Calculated properties

PBE gives Ta3Nb2VN6 (#143) (-1.2% biaxial strain in the (0001) plane) a volume of 11.0 Å³/atom.